First-principles data

[PBEsol] Eu2Mg2SiGe (Pmc21, no. 26): mass per unit volume = 5.443 g/cc, average distance from each atom to its closest neighbor = 2.865 Å, unit-cell parameter a = 4.428 Å, b-axis length = 8.388 Å, lattice constant c = 7.445 Å, average Eu-site bond length (16 nearest neighbors) = 3.476 Å
[r²SCAN] Fe6ZnGe (P4/mmm, no. 123): mass per unit volume = 8.172 g/cc, average distance from each atom to its closest neighbor = 2.567 Å, unit-cell parameter a = 3.641 Å, lattice constant c = 7.252 Å, average Zn-site bond length (12 nearest neighbors) = 2.568 Å